{"compound": "neutral H atom interacting with a neutral Co atom in vacuum", "system": "most stable electronic state found, E = 0 for the dissociated atoms", "method": "scalar-relativistic ωB97M-V", "remark": "not checked against measurements", "interatomic potential energy U(r) at r = 0.25 Å [eV]": 396.0, "interatomic potential energy U(r) at r = 0.3 Å [eV]": 257.3, "interatomic potential energy U(r) at r = 0.35 Å [eV]": 171.9, "interatomic potential energy U(r) at r = 0.4 Å [eV]": 117.7, "interatomic potential energy U(r) at r = 0.45 Å [eV]": 82.49, "interatomic potential energy U(r) at r = 0.5 Å [eV]": 59.00}
{"compound": "NiCl2 surface with (10-14) orientation", "system": "reaction Ni* + 2 Cl* + CH3COOH(g) → Ni vacancy + NiCl(CH3COO)(g) + HCl(g) at a top Ni atom (originally bonded to 5 Cl), 1.44 nm² surface cell", "method": "r2SCAN+rVV10", "remark": "this method missed its lab check on which materials etch", "overall reaction energy, normalized per atom removed [eV]": 3.56}
{"compound": "initially clean Ru(0001) after adsorption of 15.9 H atoms per nm²", "system": "removal of one surface atom as Ru(g), 0.76 nm² surface cell", "method": "rev-vdW-DF2//r2SCAN+rVV10", "remark": "not checked against measurements; an upper bound", "minimum removal energy over the sites sampled, any ligands coming from the surface [eV]": 8.89}
{"compound": "diamond cubic Si", "space_group": "Fd-3m", "system": "Au on Si's site next to Te on Si's site, net spin 2 μB at charge +1 and 1 μB at charge 0", "method": "r²SCAN", "remark": "the spin is unsure; this method missed its lab check", "E(0/+1) - E_VBM [eV]": 0.29, "E_CBM - E(0/+1) [eV]": 0.48}
{"compound": "α-aluminium oxide", "system": "W incorporated on the Al sublattice (WAl), Δμ_i = 0 for all elements, relative to the elemental phases", "method": "rev-vdW-DF2 with HSE06 band edges", "remark": "not checked against measurements", "defect formation energy with E_F halfway between the VBM and CBM [eV]": 6.79, "favoured charge state with the Fermi energy at the middle of the band gap [e]": 1}
{"compound": "alpha-quartz silicon dioxide", "system": "C–H defect pair (C_Si–H_i), charge 0, spin 1/2, about C1 symmetry, nucleus: O with 1 C at 1.38 Å and 1 Si at 1.65 Å, 1.38 Å from the atom with the most spin", "method": "PBEsol on HSE06 geometries", "remark": "this charge is never the stable one", "¹⁷O Fermi contact term [MHz]": -10.1, "anisotropic part b of the ¹⁷O hyperfine interaction (A∥ = a_iso + 2b) [MHz]": -15.5, "nuclear quadrupole coupling constant of ¹⁷O [MHz]": -8.63, "site spin magnetisation (Voronoi-cell integration) [electrons]": 0.086}
{"compound": "amorphous ternary oxide containing gallium and zinc in a mole ratio of 5 to 1", "system": "hydroxyl's H at interstitial H (charge -1; with two electrons trapped on metals)", "method": "HSE06 on r2SCAN geometries", "remark": "such values missed their lab check, which had only other elements; a learned potential made the glass; some sites may ionize in a larger cell; some sites include a lasting rearrangement of the glass; most sites are probably less stable than at charge +1", "avg. absolute ²H QCC (C_Q, 8 sites) [MHz]": 0.281, "minimum magnitude of the ²H quadrupolar coupling constant C_Q over 8 sites [MHz]": 0.263, "²H quadrupole coupling e²qQ/h (C_Q), largest magnitude among 8 sites [MHz]": 0.302, "1σ spread in the magnitude of C_Q(²H) across 8 sites [MHz]": 0.012, "size of the quadrupole coupling C_Q of ²H (mean over the 4 sites where its O is bonded to 2 Ga) [MHz]": 0.277, "average absolute value of C_Q(²H) across the 3 O–H sites whose O has 1 Ga and 1 Zn bonded neighbors [MHz]": 0.290}
{"compound": "amorphous InGaZnO4", "system": "O atom (neighbours Zn at 2.03 Å (which has 5 O), Zn at 2.09 Å (4 O), In at 2.15 Å (5 O), In at 2.27 Å (5 O); 2.82 Å from the defect) at an O vacancy (charge +1; the missing O was bonded to 3 In and 1 Ga; nearest metals In at 2.1 Å, In at 2.3 Å, Ga at 2.3 Å, In at 2.5 Å and Ga at 3.4 Å)", "method": "r²SCAN", "remark": "a learned potential made the glass; it may ionize in a larger cell; this form is never the stable one in HSE06", "s-projected atomic spin population (PAW sphere) [electrons]": 0.006, "p-electron spin moment of the atom within its PAW sphere [electrons]": 0.033}
{"compound": "monoclinic hafnium dioxide", "system": "Li at an interstitial site (Li_i)", "method": "DD-RSH-CAM", "remark": "a lower state may be missing; the carriers may be the host's own; this method missed its lab check on levels", "ZPL position for hole capture by a center of charge 0 [eV]": 6.21, "d_FC (hole capture, initial charge state 0) [eV]": 0.99, "avg. phonon energy (h⁺ capture at q = 0) [meV]": 67, "lower bound on the HR factor for hole capture at charge 0": 14.8, "crossing-point barrier for nonradiative multiphonon hole capture by the center in charge state 0 [eV]": 6.86, "PL band maximum ħω_max for radiative capture of a VBM hole in charge state 0 [eV]": 5.22}
{"compound": "the reaction cyclo[CH(SiCl3)CHCHCHCH]* → (Cp)* + SiCl3* on Ni/Si-terminated NiSi(010) (axes b < a < c)", "method": "optB88-vdW//rev-vdW-DF2", "remark": "not checked against measurements", "ΔE_r (each adsorbed species calculated separately) [eV]": -0.37}
{"compound": "hydroxylated ZrO2(-111) in the monoclinic phase, with 4.5 bridging OH/nm²", "system": "reaction O-H* + Ru(EtCp)2 → O-Ru(EtCp)* + EtCpH (Ru(EtCp)2 = bis(ethylcyclopentadienyl)ruthenium) at a full inhibitor layer of ethanol (bound by EtOH + OH* → C2H5O* + H2O; 4.5 per nm²), less one molecule per cell,, 1.33 nm² supercell", "method": "r2SCAN+rVV10", "transition-state Bader charge of the reacting O atom [e]": -1.16, "transition-state Bader charge of the reacting H atom [e]": 0.35, "transition-state Bader charge of the reacting Ru atom [e]": 0.85, "transition-state Bader charge of the reacting C atom [e]": -0.18}
{"compound": "O-atom loss on electron ionization of gaseous NCO (products: CN⁺ + O + 2 e⁻)", "system": "parent molecule: the neutral radical of the isocyanato ligand", "method": "PBE0-D3(BJ)//ωB97X-D3(BJ)", "remark": "not checked against measurements", "0 K thermochemical threshold energy [eV]": 20.09}
{"compound": "antipolar orthorhombic (Pbca) ZrO2 with Si on 6.25% of the cation sites, with the dopants filling adjacent cation planes in turn, normal to the polar phase's c axis", "system": "Zr30Si2O64 supercell, zero stress", "method": "r²SCAN", "remark": "not checked against measurements", "ΔE vs. Pca2_1 [meV per formula unit]": 1.9}
{"compound": "thermal ALD of Ni2Si on the Ni-terminated (100) face of δ-Ni2Si (b axis shortest, c axis longest) with NiCl2 in the first half-cycle and SiH3CH3 in the second", "system": "doses: 10 Pa for 2 s then 100 Pa for 10 s, with 5 s purges", "method": "a mean-field microkinetic model on RPBE//rev-vdW-DF2 (worse than guessing on published processes)", "remark": "this model missed its lab check; growth from the precursor alone may be false; some by-products' volatility is assumed; saturation is unsure, as dense layers rebuild the surface; unlimited, CVD-like growth from an endless supply of gas, off the film's composition, with solid C favoured; the amount may depend on the film's assumed reach", "net Ni deposition per ALD cycle at 400 °C [atoms/nm²]": 32, "net Si deposition per ALD cycle at 400 °C [atoms/nm²]": 64}
{"compound": "neutral Te atom interacting with a neutral Xe atom in vacuum", "system": "most stable electronic state found, E = 0 for the dissociated atoms", "method": "scalar-relativistic Hartree-Fock", "remark": "not checked against measurements", "interatomic potential energy U(r) at r = 3.75 Å [eV]": 0.135}
{"compound": "cubic diamond (carbon)", "system": "Os on a lattice site (OsC), ground-state configuration in each charge state", "method": "DD-r2SCAN", "P_min (q = -1, E_F at VBM), lowest principal value of the elastic dipole tensor P_ij (P > 0 for expansion) [eV]": 40.5, "elastic dipole tensor, middle principal component, q = -1, E_F at VBM, positive if the defect expands the lattice [eV]": 40.5, "highest elastic dipole principal value for the defect with charge -1, Fermi level at the top of the valence band (expansion positive) [eV]": 46.5}
{"compound": "Al(CH3)2(ads) on (Al,Ni)-terminated NiAl(110) with preadsorbed Al (12.8 nm⁻²)", "system": "surface cell area 0.94 nm²", "method": "r2SCAN+rVV10//rev-vdW-DF2", "remark": "the same calculation in rev-vdW-DF2 missed its lab check on clean surfaces; an adsorbed state may be short-lived", "formation energy, ΔE_form, using solid Al, CH4 gas and H2 gas as references [eV]": 0.83, "coverage-induced change in adsorption energy from the clean surface (positive if weaker) [eV]": 0.66}
{"compound": "TiN", "space_group": "Fm-3m", "system": "free-standing 0.83 nm diameter [100] nanowire, 24 atoms per repeat, as Ti12N12", "method": "r²SCAN", "remark": "not checked against measurements", "E − E_bulk per atom at 0 K [eV/atom]": 0.543, "surface excess energy based on nominal area at 0 K [J/m^2]": 1.90}
{"compound": "moly disilicide", "system": "[1-10] step on the (110) surface, C11b structure, unreconstructed, one layer high, from the vicinal (2 2 -1) surface with terraces 15.6 Å wide, lowest-energy edge termination in PBEsol at midway chemical potentials, whose least coordinated atom is Si with 5 neighbours, with 1 more Si atom per period than the crystal and its terraces would have", "method": "GGA-PBEsol", "remark": "the same calculation in r2SCAN+rVV10 missed its lab check", "step energy per repeat unit at the midpoint of the pure-element chemical potential limits [meV]": 167, "ledge energy per unit length at the centre of the chemical potential window set by the pure elements [meV/Å]": 36.9, "step energy per repeat unit under Mo-rich conditions (Δμ_Mo = 0 relative to elemental Mo) [meV]": 619, "step energy per repeat unit under Si-rich conditions (Δμ_Si = 0 relative to elemental Si) [meV]": -286}
{"compound": "elementary step CHCHCHC* + * → CCHCHC* + H* on W(110)", "method": "harmonic transition-state theory on rev-vdW-DF2", "remark": "this method missed its lab check on barriers", "log₁₀ of the forward rate constant k_f (s⁻¹) at 200 °C": 7.5, "log₁₀ of the forward rate constant k_f (s⁻¹) at 300 °C": 8.5, "log₁₀ of the forward rate constant k_f (s⁻¹) at 400 °C": 9.2, "log10 of the reverse rate constant in s⁻¹ at 300 °C, per site at unit coverages": 4.7}
{"compound": "clean C54-TiSi2(001) slab", "system": "Hf atom (bonded to 4 N, and to 2 Si of the surface) of intact adsorbed Hf(NMe2)4, 0.64 nm⁻² coverage", "method": "r2SCAN ΔSCF on r2SCAN+rVV10 geometries", "remark": "not checked against measurements; the thin slab distorts; the surface is metastable, as it has a lower form; less sure for a transition metal in a compound", "core-level Hf 4f7/2 binding-energy shift (relative to Hf bonded to 4 N in gaseous Hf(NMe2)4, after adding the adsorbate-free surface's work function) [eV]": -0.99, "initial-state part of the Hf 4f7/2 shift (relative to Hf bonded to 4 N in gaseous Hf(NMe2)4, after adding the adsorbate-free surface's work function) [eV]": 1.35, "final-state (screening) part of the Hf 4f7/2 shift (relative to Hf bonded to 4 N in gaseous Hf(NMe2)4, after adding the adsorbate-free surface's work function) [eV]": -2.34}
{"compound": "neutral Cr atom interacting with a neutral Co atom in vacuum", "system": "most stable electronic state found, E = 0 for the dissociated atoms", "method": "scalar-relativistic PBE0", "remark": "not checked against measurements", "interatomic potential energy U(r) at r = 0.2 Å [eV]": 11780.4, "interatomic potential energy U(r) at r = 0.25 Å [eV]": 7137.9, "interatomic potential energy U(r) at r = 0.3 Å [eV]": 4577.7, "interatomic potential energy U(r) at r = 0.35 Å [eV]": 3099.9, "interatomic potential energy U(r) at r = 0.4 Å [eV]": 2196.6, "interatomic potential energy U(r) at r = 0.45 Å [eV]": 1568.9}
{"compound": "gas-phase dissociative electron attachment e⁻ + triazole → C2H2N3⁻ (SMILES C1=NC=N[N]1) + H", "system": "parent molecule: 1,2,4-triazole", "method": "ωB97M-V//ωB97X-D3(BJ)", "remark": "not checked against measurements", "0 K thermochemical threshold energy [eV]": 1.31}
{"compound": "gaseous SiH3(StBu)", "system": "name: (tert-butanethiolato)silane", "method": "ωB97M-V//ωB97X-D3(BJ)", "S 3p character of the vertically ionized orbital [%]": 85, "H 1s character of the vertically ionized orbital [%]": 9, "root-mean-square radius of the orbital emptied on vertical ionisation [Å]": 1.6}